{"compound": "α-cristobalite SiO2(101) with 4.9 single Si-OH groups per nm²", "system": "reaction B-O-H* + HfCl4 → B-O-HfCl3* + HCl (next cycle's ligand exchange; following O-H* + BCl3 → O-BCl2* + HCl and then O-BCl2* + H2O → O-BCl(OH)* + HCl and then O-BCl(OH)* + H2O → O-B(OH)2* + HCl; the grafted B is bonded to one O of the surface), 1.63 nm² cell", "method": "transition-state theory on rev-vdW-DF2//r²SCAN+rVV10", "remark": "r2SCAN+rVV10 missed its lab check on barriers; the products lie above the transition state", "log10 of the reaction rate per free site in s⁻¹ from the gas at 1 Torr and 200 °C": 3.7, "log10 of the reaction rate per free site in s⁻¹ from the gas at 1 Torr and 300 °C": 3.2, "log10 of the reaction rate per free site in s⁻¹ from the gas at 1 Torr and 400 °C": 2.8, "lg(k/s⁻¹), adsorbed state → TS, at 100 °C": 6.4, "lg(k/s⁻¹), adsorbed state → TS, at 200 °C": 7.8, "lg(k/s⁻¹), adsorbed state → TS, at 300 °C": 8.7}
{"compound": "(2×1)-reconstructed Si(100) surface with each dimer atom capped by a single H", "system": "etch step (*Si)2(*SiH)Si(NH2) + HF(g) → (*Si)2SiF(NH2) + *SiH2 (HF breaking the Si-Si dimer bond), 1.18 nm² cell", "method": "transition-state theory on r²SCAN+rVV10", "remark": "this method missed its lab check on barriers", "log10 of the reaction rate per free site in s⁻¹ from the gas phase at 1 Torr and 25 °C": -13.2, "log10 of the reaction rate per free site in s⁻¹ from the gas phase at 1 Torr and 250 °C": -6.2, "log10 of the reaction rate per free site in s⁻¹ from the gas phase at 1 Torr and 600 °C": -2.4, "log₁₀[k(25 °C)/s⁻¹] for reaction from the adsorbed complex": -11.8, "log₁₀[k(250 °C)/s⁻¹] for reaction from the adsorbed complex": -1.0, "log₁₀[k(600 °C)/s⁻¹] for reaction from the adsorbed complex": 4.9}